NbC [P63/mmc] / r2SCAN / formation energy -0.7 eV per atom; vs expt.: NbC (face-centred cubic, Fm-3m): formation enthalpy -140.6 kJ/mol
Cu2CaGeS2Se2 [C2] / r2SCAN / formation energy -0.8 eV per atom